splitting of Ta(CO)3* into Ta(CO)2* and CO* on the Al3Ta(110) surface with aluminum as the outermost layer by harmonic transition-state theory on rev-vdW-DF2 (remark: this method missed its lab check on barriers) → decadic logarithm of the forward rate coefficient in s⁻¹ at 200 °C -2.8, decadic logarithm of the forward rate coefficient in s⁻¹ at 300 °C -0.1, decadic logarithm of the forward rate coefficient in s⁻¹ at 400 °C 1.8, log10 of the reverse reaction rate per site in s⁻¹ at unit coverages and 300 °C 7.2
MoCl(a) → Mo(a) + Cl(a) dissociation step on the Mo(321) facet by harmonic transition-state theory on r2SCAN+rVV10//rev-vdW-DF2 (remark: the same calculation in rev-vdW-DF2 missed its lab check on barriers) → decadic logarithm of the forward rate coefficient in s⁻¹ at 200 °C 9.7, decadic logarithm of the forward rate coefficient in s⁻¹ at 300 °C 10.2, decadic logarithm of the forward rate coefficient in s⁻¹ at 400 °C 10.6, log10 of the reverse reaction rate per site in s⁻¹ at unit coverages and 300 °C 9.5
reaction Ni(CH2CHCH2)2* → Ni(CH2CHCH2)* + CH2CHCH2* on Ni-terminated δ-Ni2Si(100) (axes b < a < c) by harmonic transition-state theory on optB88-vdW//rev-vdW-DF2 (remark: the same calculation in rev-vdW-DF2 missed its lab check on barriers) → decadic logarithm of the forward rate coefficient in s⁻¹ at 200 °C 11.7, decadic logarithm of the forward rate coefficient in s⁻¹ at 300 °C 11.9, decadic logarithm of the forward rate coefficient in s⁻¹ at 400 °C 12.1, log10 of the reverse reaction rate per site in s⁻¹ at unit coverages and 300 °C 6.7, log10 of the reaction probability per gas-surface collision at 300 °C 0.0
the reaction Ru(dmbd)* + O* → Ru* + CH3C(CH2)C(CH2)(CH3)O* on Ru(0001), dmbd: 2,3-dimethylbutadiene by harmonic transition-state theory on optB88-vdW//rev-vdW-DF2 (remark: the same calculation in rev-vdW-DF2 missed its lab check on barriers; the saddle is only one stage's, and another may be higher; DFT didn't follow the whole path) → log₁₀(k1/s⁻¹), forward step, per site with θ = 1 for each adsorbed reactant, T = 200 °C -16.3, log₁₀(k1/s⁻¹), forward step, per site with θ = 1 for each adsorbed reactant, T = 300 °C -11.4, log₁₀(k1/s⁻¹), forward step, per site with θ = 1 for each adsorbed reactant, T = 400 °C -8.0, log10 of the reverse reaction rate per site in s⁻¹ at unit coverages and 300 °C 1.2
SiH2N(C(CH3)(NCH(CH3)2))(CH(CH3)2)* decomposition to SiH2* and iPr-amd* on CoSi2(110) with Co/Si termination, iPr-amd: N,N'-diisopropylacetamidinate by harmonic transition-state theory on rev-vdW-DF2 (remark: this method missed its lab check on barriers; the barrier may be too low, as DFT didn't follow the whole path) → decadic logarithm of the forward rate coefficient in s⁻¹ at 200 °C 7.8, decadic logarithm of the forward rate coefficient in s⁻¹ at 300 °C 8.7, decadic logarithm of the forward rate coefficient in s⁻¹ at 400 °C 9.4, log10 of the reverse reaction rate per site in s⁻¹ at unit coverages and 300 °C 5.7
Al(N(CH3)2)(Cp)_ads → Al(Cp)_ads + N(CH3)2_ads on RhAl(110) (Al/Rh termination, Cp = cyclopentadienyl) by harmonic transition-state theory on RPBE//rev-vdW-DF2 → decadic logarithm of the forward rate coefficient in s⁻¹ at 200 °C 7.0, decadic logarithm of the forward rate coefficient in s⁻¹ at 300 °C 8.0, decadic logarithm of the forward rate coefficient in s⁻¹ at 400 °C 8.7, log10 of the reverse reaction rate per site in s⁻¹ at unit coverages and 300 °C 6.6
reaction Ir(CH2CHCHCH2)(Cp)* → Ir(CH2CHCCH2)(Cp)* + H* on Ir(111) by harmonic transition-state theory on optB88-vdW//rev-vdW-DF2 (remark: the same calculation in rev-vdW-DF2 missed its lab check on barriers) → decadic logarithm of the forward rate coefficient in s⁻¹ at 200 °C 11.4, decadic logarithm of the forward rate coefficient in s⁻¹ at 300 °C 11.8, decadic logarithm of the forward rate coefficient in s⁻¹ at 400 °C 12.1, log10 of the reverse reaction rate per site in s⁻¹ at unit coverages and 300 °C -15.4, log10 of the reaction probability per gas-surface collision at 300 °C 0.0
Ru(C2H5)Cl3* + H* -> RuCl3* + C2H6* step on the Al-terminated RuAl(100) slab by harmonic transition-state theory on r2SCAN+rVV10//rev-vdW-DF2 (remark: the same calculation in rev-vdW-DF2 missed its lab check on barriers; a lower minimum lies just before the saddle) → log₁₀(k1/s⁻¹), forward step, per site with θ = 1 for each adsorbed reactant, T = 200 °C 7.2, log₁₀(k1/s⁻¹), forward step, per site with θ = 1 for each adsorbed reactant, T = 300 °C 8.4, log₁₀(k1/s⁻¹), forward step, per site with θ = 1 for each adsorbed reactant, T = 400 °C 9.2
reaction NO* → N* + O* on Mo/Si-terminated tetragonal MoSi2(110) by harmonic transition-state theory on r2SCAN+rVV10//rev-vdW-DF2 (remark: the same calculation in rev-vdW-DF2 missed its lab check on barriers) → decadic logarithm of the forward rate coefficient in s⁻¹ at 200 °C 12.7, decadic logarithm of the forward rate coefficient in s⁻¹ at 300 °C 12.8, decadic logarithm of the forward rate coefficient in s⁻¹ at 400 °C 12.8, log10 of the reverse reaction rate per site in s⁻¹ at unit coverages and 300 °C -12.4
surface reaction C2H4* → 2 CH2* over the Si-terminated (112) plane of tetragonal WSi2 by harmonic transition-state theory on rev-vdW-DF2 (remark: this method missed its lab check on barriers) → decadic logarithm of the forward rate coefficient in s⁻¹ at 200 °C -4.2, decadic logarithm of the forward rate coefficient in s⁻¹ at 300 °C -1.1, decadic logarithm of the forward rate coefficient in s⁻¹ at 400 °C 1.1, log10 of the reaction probability per gas-surface collision at 300 °C -6.5
CHCC* fragmentation step giving CH* + C2* on an IrAl(110) slab with an Al/Ir mixed termination by harmonic transition-state theory on rev-vdW-DF2 (remark: this method missed its lab check on barriers) → decadic logarithm of the forward rate coefficient in s⁻¹ at 200 °C 4.1, decadic logarithm of the forward rate coefficient in s⁻¹ at 300 °C 5.6, decadic logarithm of the forward rate coefficient in s⁻¹ at 400 °C 6.7, log10 of the reverse reaction rate per site in s⁻¹ at unit coverages and 300 °C 3.1
the reaction Ta(N(CH3)2)(NH)* → Ta(N(CH3)2)* + NH* on N-terminated ε-TaN(10-11) by harmonic transition-state theory on r2SCAN+rVV10//rev-vdW-DF2 (remark: the same calculation in rev-vdW-DF2 missed its lab check on barriers; the saddle has no imaginary mode on a rigid slab) → decadic logarithm of the forward rate coefficient in s⁻¹ at 200 °C 4.1, decadic logarithm of the forward rate coefficient in s⁻¹ at 300 °C 5.8, decadic logarithm of the forward rate coefficient in s⁻¹ at 400 °C 7.0, log10 of the reverse reaction rate per site in s⁻¹ at unit coverages and 300 °C 7.5
reaction Ti(cyclo[CCHCHCHCH])(N(CH3)2)3* → Ti(N(CH3)2)3* + cyclo[CCHCHCHCH]* on N/Ti-terminated TiN(100) by harmonic transition-state theory on RPBE//rev-vdW-DF2 (remark: no saddle, and the path may rise further) → decadic logarithm of the forward rate coefficient in s⁻¹ at 200 °C 0.2, decadic logarithm of the forward rate coefficient in s⁻¹ at 300 °C 2.3, decadic logarithm of the forward rate coefficient in s⁻¹ at 400 °C 3.9, log10 of the reverse reaction rate per site in s⁻¹ at unit coverages and 300 °C 8.2
CH3C(CH2)N* dissociation to CH3C(CH)N* + H* at the (0001) surface of cobalt by harmonic transition-state theory on rev-vdW-DF2 (remark: this method missed its lab check on barriers) → decadic logarithm of the forward rate coefficient in s⁻¹ at 200 °C 9.4, decadic logarithm of the forward rate coefficient in s⁻¹ at 300 °C 10.1, decadic logarithm of the forward rate coefficient in s⁻¹ at 400 °C 10.6, log10 of the reverse reaction rate per site in s⁻¹ at unit coverages and 300 °C 9.0
decomposition of surface-bound CCN to CN* and a carbon adatom on Si-terminated C54 TiSi2 (111) by harmonic transition-state theory on r2SCAN+rVV10//rev-vdW-DF2 (remark: the same calculation in rev-vdW-DF2 missed its lab check on barriers; the surface itself rearranges) → decadic logarithm of the forward rate coefficient in s⁻¹ at 200 °C 3.0, decadic logarithm of the forward rate coefficient in s⁻¹ at 300 °C 4.8, decadic logarithm of the forward rate coefficient in s⁻¹ at 400 °C 6.1, log10 of the reverse reaction rate per site in s⁻¹ at unit coverages and 300 °C 9.5
surface reaction C2H2(ads) → 2 CH(ads) on Rh(111) with CHC preadsorbed at a coverage of 3.0 nm⁻², in-plane cell area 1.01 nm² by harmonic transition-state theory on r2SCAN+rVV10//rev-vdW-DF2 (remark: the same calculation in rev-vdW-DF2 missed its lab check on clean surfaces' barriers; the slab's lower magnetic state isn't used) → decadic logarithm of the forward rate coefficient in s⁻¹ at 200 °C 4.0, decadic logarithm of the forward rate coefficient in s⁻¹ at 300 °C 5.5, decadic logarithm of the forward rate coefficient in s⁻¹ at 400 °C 6.6, log10 of the reverse reaction rate per site in s⁻¹ at unit coverages and 300 °C 2.5
the reaction CH3N* → CH3* + N* on Si-terminated ZrSi2(021) (axes c < a < b) by harmonic transition-state theory on r2SCAN+rVV10//rev-vdW-DF2 (remark: the same calculation in rev-vdW-DF2 missed its lab check on barriers) → decadic logarithm of the forward rate coefficient in s⁻¹ at 200 °C -9.3, decadic logarithm of the forward rate coefficient in s⁻¹ at 300 °C -5.3, decadic logarithm of the forward rate coefficient in s⁻¹ at 400 °C -2.5, log10 of the reverse reaction rate per site in s⁻¹ at unit coverages and 300 °C -12.8
reaction SiHOC(CH3)(CHC(CH3)(O))* → SiOC(CH3)(CHC(CH3)(O))* + H* on Ni/Si-terminated NiSi(010) (axes b < a < c) by harmonic transition-state theory on rev-vdW-DF2 (remark: this method missed its lab check on barriers) → decadic logarithm of the forward rate coefficient in s⁻¹ at 200 °C 9.6, decadic logarithm of the forward rate coefficient in s⁻¹ at 300 °C 10.3, decadic logarithm of the forward rate coefficient in s⁻¹ at 400 °C 10.8, log10 of the reverse reaction rate per site in s⁻¹ at unit coverages and 300 °C 7.9
CHOH* dissociation to COH* + H* on the NiAl(110) surface exposing both Al and Ni by harmonic transition-state theory on RPBE//rev-vdW-DF2 → decadic logarithm of the forward rate coefficient in s⁻¹ at 200 °C 8.1, decadic logarithm of the forward rate coefficient in s⁻¹ at 300 °C 9.1, decadic logarithm of the forward rate coefficient in s⁻¹ at 400 °C 9.9, log10 of the reverse reaction rate per site in s⁻¹ at unit coverages and 300 °C 6.5
dissociation of Ti(CH3CH(CH3)O)* into Ti* and CH3CH(CH3)O* on Al-terminated Al3Ti(110) by harmonic transition-state theory on optB88-vdW//rev-vdW-DF2 (remark: the same calculation in rev-vdW-DF2 missed its lab check on barriers; the program warned about an electronic state) → decadic logarithm of the forward rate coefficient in s⁻¹ at 200 °C 2.6, decadic logarithm of the forward rate coefficient in s⁻¹ at 300 °C 4.3, decadic logarithm of the forward rate coefficient in s⁻¹ at 400 °C 5.5, log10 of the reverse reaction rate per site in s⁻¹ at unit coverages and 300 °C 10.0
the reaction C2H5* → CH3* + CH2* on Al/Co-terminated CoAl(110) by harmonic transition-state theory on RPBE//rev-vdW-DF2 → decadic logarithm of the forward rate coefficient in s⁻¹ at 200 °C 0.4, decadic logarithm of the forward rate coefficient in s⁻¹ at 300 °C 2.6, decadic logarithm of the forward rate coefficient in s⁻¹ at 400 °C 4.1, log10 of the reverse reaction rate per site in s⁻¹ at unit coverages and 300 °C 2.7
the reaction SiH3I* → SiH3* + I* on Si/Ti-terminated Ti5Si3(0001) by harmonic transition-state theory on rev-vdW-DF2 (remark: this method missed its lab check on barriers; the program warned about an electronic state; an adsorbate has partly split; it probably has a faster way to split) → decadic logarithm of the forward rate coefficient in s⁻¹ at 200 °C 7.5, decadic logarithm of the forward rate coefficient in s⁻¹ at 300 °C 8.3, decadic logarithm of the forward rate coefficient in s⁻¹ at 400 °C 8.9
surface reaction MoO2Cl2(ads) + H(ads) → MoO2Cl(ads) + HCl(ads) on Mo/N-terminated β-Mo2N(001) by harmonic transition-state theory on r2SCAN+rVV10//rev-vdW-DF2 (remark: the same calculation in rev-vdW-DF2 missed its lab check on barriers; probably too high; only an estimate, as no saddle converged) → log₁₀(k1/s⁻¹), forward step, per site with θ = 1 for each adsorbed reactant, T = 200 °C -13.3, log₁₀(k1/s⁻¹), forward step, per site with θ = 1 for each adsorbed reactant, T = 300 °C -8.3, log₁₀(k1/s⁻¹), forward step, per site with θ = 1 for each adsorbed reactant, T = 400 °C -4.8, log10 of the reverse reaction rate per site in s⁻¹ at unit coverages and 300 °C 12.1
the reaction CCCC* → CCC* + C* on Si-terminated TaSi2(10-12) by harmonic transition-state theory on optB88-vdW//rev-vdW-DF2 (remark: the same calculation in rev-vdW-DF2 missed its lab check on barriers; the surface itself rearranges) → decadic logarithm of the forward rate coefficient in s⁻¹ at 200 °C -3.2, decadic logarithm of the forward rate coefficient in s⁻¹ at 300 °C -0.3, decadic logarithm of the forward rate coefficient in s⁻¹ at 400 °C 1.8
reaction Sc(Me-amd)Cp2* + H* → ScCp2* + HMe-amd* on Al/Sc-terminated Al3Sc(111), HMe-amd: N,N'-dimethylacetamidine, Me-amd: N,N'-dimethylacetamidinate by harmonic transition-state theory on RPBE//rev-vdW-DF2 (remark: only an estimate, as no saddle converged) → log₁₀(k1/s⁻¹), forward step, per site with θ = 1 for each adsorbed reactant, T = 200 °C -14.5, log₁₀(k1/s⁻¹), forward step, per site with θ = 1 for each adsorbed reactant, T = 300 °C -9.7, log₁₀(k1/s⁻¹), forward step, per site with θ = 1 for each adsorbed reactant, T = 400 °C -6.3, log10 of the reverse reaction rate per site in s⁻¹ at unit coverages and 300 °C 1.5
decomposition of surface-bound SiFCH3 to SiCH3* and F* on Ru/Si-terminated CsCl-type RuSi (110) by harmonic transition-state theory on rev-vdW-DF2 (remark: this method missed its lab check on barriers; no saddle, and the path may rise further) → decadic logarithm of the forward rate coefficient in s⁻¹ at 200 °C 5.8, decadic logarithm of the forward rate coefficient in s⁻¹ at 300 °C 7.1, decadic logarithm of the forward rate coefficient in s⁻¹ at 400 °C 7.9, log10 of the reverse reaction rate per site in s⁻¹ at unit coverages and 300 °C 12.5
the reaction CCCH2CH(O)O* → CCCHCH(O)O* + H* on W(110) by harmonic transition-state theory on optB88-vdW//rev-vdW-DF2 (remark: the same calculation in rev-vdW-DF2 missed its lab check on barriers) → decadic logarithm of the forward rate coefficient in s⁻¹ at 200 °C 2.6, decadic logarithm of the forward rate coefficient in s⁻¹ at 300 °C 4.4, decadic logarithm of the forward rate coefficient in s⁻¹ at 400 °C 5.7, log10 of the reverse reaction rate per site in s⁻¹ at unit coverages and 300 °C 5.4
AlFI3(ads) → AlI3(ads) + F(ads) on Al-terminated γ-TiAl(110) by harmonic transition-state theory on RPBE//rev-vdW-DF2 (remark: the path may rise further; only an estimate, as no saddle converged; a reactant or product has no intact minimum; further bonds break past the saddle) → decadic logarithm of the forward rate coefficient in s⁻¹ at 200 °C 1.7, decadic logarithm of the forward rate coefficient in s⁻¹ at 300 °C 3.6, decadic logarithm of the forward rate coefficient in s⁻¹ at 400 °C 5.0
TiBr3* → TiBr2* + Br* on Si-terminated TiSi(210) (b < c < a) by harmonic transition-state theory on RPBE//rev-vdW-DF2 → decadic logarithm of the forward rate coefficient in s⁻¹ at 200 °C 6.9, decadic logarithm of the forward rate coefficient in s⁻¹ at 300 °C 7.9, decadic logarithm of the forward rate coefficient in s⁻¹ at 400 °C 8.6, log10 of the reverse reaction rate per site in s⁻¹ at unit coverages and 300 °C 10.1